First-principles data

We ran RPBE//rev-vdW-DF2 on the surface reaction MoF5_ads → MoF4_ads + F_ads on single-crystal Mo(111) (remark: it probably has a faster way to split; no saddle, as the path falls straight to the products; a reactant or product has no intact minimum; further bonds break past the saddle) and found that its energy of the proposed path's top above the adsorbed reactant is 0.15 eV and its energy of the proposed path's top relative to the gas-phase reactant is -3.31 eV.